Calculated properties

We ran PBEsol on Tb5SnTe4 (I4/m) (remark: 4f moments left out) and found that its net magnetization is 0.0 μB per atom.

When orthorhombic CuCa2 (Pnma) is calculated with rev-vdW-DF2, the enthalpy of formation is -0.1 eV atom⁻¹.

When the (001) surface of Sc3Co (Cmcm) (no spin) is calculated with r2SCAN, the electron work function is 3.0 eV.

We ran r2SCAN, against HSE06's band edges on the point defect V_N in monoclinic Ga3SiCN3 (Pm) and found that its donor ionisation energy (EC − ED) is 1.03 eV, its acceptor charge transition level referenced to the VBM is 3.07 eV and its ionization energy of the deepest defect level, measured from the nearer band edge is 1.03 eV.